At the r²SCAN+rVV10 level, monoclinic MoNb2O8 (P21/c) shows a bulk modulus of 101 GPa.

According to r²SCAN with the gap of HSE06, with independent particles, rhombohedral ordered In1.5Al0.5S3 (R3) has a largest principal refractive index in the long-wavelength limit of 2.71 and an effective single-oscillator energy of 5.3 eV.

At the DFT-r2SCAN level, the orthorhombic Re4W3Al4NaO27 (2 1 0) surface (Pmc21) shows a work function of 4.9 eV.

At the Boltzmann equation in r²SCAN, with Ba's mass set to 40 level, Ba2CrOsO6 (Fm-3m) (temperature: 300, mass of: Ba, mass: 40.0) (remark: without scattering by spins) shows a directionally averaged κL at 300 K from the r2SCAN phonon BTE with one element's mass altered of 11.49 W/m·K, a maximum directional κL at 300 K from the r2SCAN phonon Boltzmann transport equation with one element's mass modified of 11.49 W/m·K, a lattice thermal conductivity along the least conductive direction at 300 K (BTE, r2SCAN, one element's atomic mass modified) of 11.49 W/m·K, a κ_lat anisotropy ratio (max/min) at 300 K from the r2SCAN phonon BTE with mass substitution on a single element of 1.00, an isotopically pure average lattice thermal conductivity at 300 K (r2SCAN, BTE, one element's mass changed) of 11.60 W/m·K and a lattice thermal conductivity along the a axis at 300 K from the Boltzmann transport equation in r2SCAN with the atomic mass of one element changed of 11.49 W/m·K.

According to perturbation theory (r²SCAN), monoclinic IrSbAs (P21/c) (temperature: 600, bands: hse06, carriers: holes, doping: 19) has an ε∞ (AMSET input) of 18.7.

According to PBEsol, of the electrons alone, at long wavelengths, tetragonal ordered Hf0.75Zr0.25O2 (P-42m) has an optical index n of 2.297 and a refractive index anisotropy (Δn) of 0.115.

According to DFT-r2SCAN, hexagonal Al4Sc2Ho3 (P63/mcm) has an average volume per atom of 23 A^3/atom.

According to DFT-r2SCAN, the spinel Ti2LiO4 (1 0 0) surface (Fd-3m) has a work function of 2.6 eV.

At the r²SCAN, at 300 K with vibrations level, LiN (Pnma) shows an equilibrium volume at 300 K (r2SCAN + phonons) of 8.75 A^3/atom.

At the DFT-r2SCAN level, trigonal ZrY2Sr6N6 (P-31m) shows an average volume per atom of 21 A^3/atom.

At the r²SCANh level, monoclinic TaHfO3N (P21) shows a high-frequency relative permittivity of 5.63, a lowest optical phonon frequency ω_opt(Γ) of 126 1/cm and a highest zone-centre vibrational frequency including the LO shift of 836 1/cm.

According to DFT-HSE06, tetragonal Zn4GeO6 (I-42d) has an average volume per atom of 13 A^3/atom.

According to DFT-r2SCAN, cubic AlBe4Pd (F-43m) has a bulk modulus of 151 GPa.

At the DFT-r2SCAN level, hexagonal WInN2 (P-6m2) shows a bulk modulus of 159 GPa.

At the r²SCAN+rVV10 level, tetragonal Ta2AcO6 (P4/mmm) shows a formation energy of -3.3 eV atom⁻¹.

According to r²SCAN+U, hexagonal TaMg2Cu3O6 (P63/mcm) has a net spin moment of 0.0 μ_B/atom.